First-principles data

Compound & System & Method & Remark & Result \\
\hline
the reaction Al(CH3)Cl2* → AlCl2* + CH3* on Rh(211) & - & harmonic transition-state theory on optB88-vdW//rev-vdW-DF2 & the same calculation in rev-vdW-DF2 missed its lab check on barriers & log10 of the forward rate constant in s⁻¹ (200 °C) 12.2; log10 of the forward rate constant in s⁻¹ (300 °C) 12.2; log10 of the forward rate constant in s⁻¹ (400 °C) 12.3; log10 of the backward rate constant in s⁻¹ (300 °C, per site at unit coverages) 7.9; log10 of the reaction probability per collision from the gas (300 °C) 0.0 \\
reaction Ti(N(CH3)2)2(C2H4)Cl* → Ti(N(CH3)2)2Cl* + C2H4* on Al-terminated Al3Ti(110) & - & harmonic transition-state theory on rev-vdW-DF2 & this method missed its lab check on barriers; DFT didn't follow the whole path & log10 of the forward rate constant in s⁻¹ (200 °C) 6.7; log10 of the forward rate constant in s⁻¹ (300 °C) 7.8; log10 of the forward rate constant in s⁻¹ (400 °C) 8.6; log10 of the backward rate constant in s⁻¹ (300 °C, per site at unit coverages) 5.1 \\
NO* dissociation into N* and O* on the Si-terminated (10$\bar{1}$1) surface of hexagonal MoSi$_{2}$ & - & harmonic transition-state theory on rev-vdW-DF2 & this method missed its lab check on barriers & log10 of the forward rate constant in s⁻¹ (200 °C) 12.4; log10 of the forward rate constant in s⁻¹ (300 °C) 12.5; log10 of the forward rate constant in s⁻¹ (400 °C) 12.6; log10 of the backward rate constant in s⁻¹ (300 °C, per site at unit coverages) -8.5 \\
surface dissociation step H$_{2}$(ad) → 2 H(ad) on iridium(111) & - & harmonic transition-state theory on optB88-vdW//rev-vdW-DF2 & the same calculation in rev-vdW-DF2 missed its lab check on barriers; a stray imaginary mode, so a lower structure may lie near; the saddle is mainly another motion than the bond's breaking & log10 of the forward rate constant in s⁻¹ (200 °C) 10.6; log10 of the forward rate constant in s⁻¹ (300 °C) 10.7; log10 of the forward rate constant in s⁻¹ (400 °C) 10.8; log10 of the backward rate constant in s⁻¹ (300 °C, per site at unit coverages) 6.5; log10 of the reaction probability per collision from the gas (300 °C) -0.4 \\
Ru(CH$_{2}$CHCH$_{2}$)* → Ru(CH$_{2}$CCH$_{2}$)* + H* on Ru(0001) & - & harmonic transition-state theory on RPBE//rev-vdW-DF2 & - & log10 of the forward rate constant in s⁻¹ (200 °C) 1.4; log10 of the forward rate constant in s⁻¹ (300 °C) 3.2; log10 of the forward rate constant in s⁻¹ (400 °C) 4.5; log10 of the backward rate constant in s⁻¹ (300 °C, per site at unit coverages) 7.1 \\
splitting of Al(CH$_{3}$)$_{2}$Cl* into co-products Al(CH$_{3}$)Cl* and CH$_{3}$* on the (111) face of copper & - & harmonic transition-state theory on RPBE//rev-vdW-DF2 & - & log10 of the forward rate constant in s⁻¹ (200 °C) 7.4; log10 of the forward rate constant in s⁻¹ (300 °C) 8.3; log10 of the forward rate constant in s⁻¹ (400 °C) 9.0; log10 of the backward rate constant in s⁻¹ (300 °C, per site at unit coverages) 11.1; log10 of the reaction probability per collision from the gas (300 °C) -9.2 \\
the reaction cyclo[CH2CH2CH2CH2CH2]* → cyclo[CH2CH2CH2CH2CH]* + H* on N/Ti-terminated TiN(100) & - & harmonic transition-state theory on optB88-vdW//rev-vdW-DF2 & the same calculation in rev-vdW-DF2 missed its lab check on barriers & log10 of the forward rate constant in s⁻¹ (200 °C) -3.0; log10 of the forward rate constant in s⁻¹ (300 °C) -0.5; log10 of the forward rate constant in s⁻¹ (400 °C) 1.3; log10 of the backward rate constant in s⁻¹ (300 °C, per site at unit coverages) 7.3; log10 of the reaction probability per collision from the gas (300 °C) -11.5 \\
scission of surface-bound Al(CH$_{2}$CHCH$_{2}$)(C$_{2}$H$_{5}$)$_{2}$ into surface-bound Al(C$_{2}$H$_{5}$)$_{2}$ and CH$_{2}$CHCH$_{2}$ on the Al/Ir termination of IrAl(110) & - & harmonic transition-state theory on rev-vdW-DF2 & this method missed its lab check on barriers & log10 of the forward rate constant in s⁻¹ (200 °C) 9.1; log10 of the forward rate constant in s⁻¹ (300 °C) 9.8; log10 of the forward rate constant in s⁻¹ (400 °C) 10.3; log10 of the backward rate constant in s⁻¹ (300 °C, per site at unit coverages) 5.2; log10 of the reaction probability per collision from the gas (300 °C) 0.0 \\
SiF$_{3}$I* ⟶ SiF$_{3}$* + I* at the Si-terminated (011) facet of IrSi (lattice constants b < a < c) & - & harmonic transition-state theory on r²SCAN+rVV10//rev-vdW-DF2 & the same calculation in rev-vdW-DF2 missed its lab check on barriers & log10 of the forward rate constant in s⁻¹ (200 °C) 8.0; log10 of the forward rate constant in s⁻¹ (300 °C) 8.8; log10 of the forward rate constant in s⁻¹ (400 °C) 9.3; log10 of the backward rate constant in s⁻¹ (300 °C, per site at unit coverages) -7.6; log10 of the reaction probability per collision from the gas (300 °C) -3.3 \\
reaction Mo(CH3C(CH2)(CH3)N)* → Mo* + CH3C(CH2)(CH3)N* on Mo/N-terminated β-Mo2N(001) & - & harmonic transition-state theory on RPBE//rev-vdW-DF2 & the barrier may be too low, as DFT didn't follow the whole path & log10 of the forward rate constant in s⁻¹ (200 °C) 3.9; log10 of the forward rate constant in s⁻¹ (300 °C) 5.5; log10 of the forward rate constant in s⁻¹ (400 °C) 6.7; log10 of the backward rate constant in s⁻¹ (300 °C, per site at unit coverages) 8.9 \\
reaction Cu(hfac)2* → Cu(hfac)* + hfac* on Al-terminated θ-CuAl2(001) precovered with 2.7 CH3 per nm² & 1.83 nm² cell, hfac: hexafluoroacetylacetonate & harmonic transition-state theory on rev-vdW-DF2 & this method missed its lab check on clean surfaces' barriers; the surface itself rearranges; it may split as it lands; the saddle has no imaginary mode on a rigid slab; may be too fast, as any rise to the separated fragments isn't counted & log10 of the forward rate constant in s⁻¹ (200 °C) 11.5; log10 of the forward rate constant in s⁻¹ (300 °C) 11.7; log10 of the forward rate constant in s⁻¹ (400 °C) 11.8 \\
the reaction SiBr2Cl* → SiBr2* + Cl* on Si-terminated TaSi2(10-12) & - & harmonic transition-state theory on rev-vdW-DF2 & this method missed its lab check on barriers & log10 of the forward rate constant in s⁻¹ (200 °C) 10.9; log10 of the forward rate constant in s⁻¹ (300 °C) 11.2; log10 of the forward rate constant in s⁻¹ (400 °C) 11.4; log10 of the backward rate constant in s⁻¹ (300 °C, per site at unit coverages) 9.7 \\
reaction of AlCl* with H* forming Al* and HCl* on Al/Co-terminated CoAl(110) & - & harmonic transition-state theory on rev-vdW-DF2 & this method missed its lab check on barriers; no saddle was found on the path & log10 of the forward rate constant in s⁻¹ (200 °C, per site at unit coverages) -13.1; log10 of the forward rate constant in s⁻¹ (300 °C, per site at unit coverages) -8.2; log10 of the forward rate constant in s⁻¹ (400 °C, per site at unit coverages) -4.8 \\
C$_{2}$H$_{4}$_ad → 2 CH$_{2}$_ad on Mo(110) & - & harmonic transition-state theory on rev-vdW-DF2 & this method missed its lab check on barriers & log10 of the forward rate constant in s⁻¹ (200 °C) 4.5; log10 of the forward rate constant in s⁻¹ (300 °C) 6.1; log10 of the forward rate constant in s⁻¹ (400 °C) 7.2; log10 of the backward rate constant in s⁻¹ (300 °C, per site at unit coverages) 2.4; log10 of the reaction probability per collision from the gas (300 °C) 0.0 \\
the reaction Al(N(CH3)2)(Cp)* → Al(Cp)* + N(CH3)2* on Al-terminated Al3Ta(110) & - & harmonic transition-state theory on rev-vdW-DF2 & this method missed its lab check on barriers & log10 of the forward rate constant in s⁻¹ (200 °C) 1.5; log10 of the forward rate constant in s⁻¹ (300 °C) 3.5; log10 of the forward rate constant in s⁻¹ (400 °C) 5.0; log10 of the backward rate constant in s⁻¹ (300 °C, per site at unit coverages) 6.8 \\
reaction NiCl2* + SiI3* → NiCl* + SiClI3* on Ni-terminated δ-Ni2Si(100) (axes b < a < c) & - & harmonic transition-state theory on rev-vdW-DF2 & this method missed its lab check on barriers; the path may rise further; only an estimate, as no saddle converged; further bonds break past the saddle & log10 of the forward rate constant in s⁻¹ (200 °C, per site at unit coverages) -0.9; log10 of the forward rate constant in s⁻¹ (300 °C, per site at unit coverages) 1.6; log10 of the forward rate constant in s⁻¹ (400 °C, per site at unit coverages) 3.4; log10 of the backward rate constant in s⁻¹ (300 °C, per site at unit coverages) 13.1 \\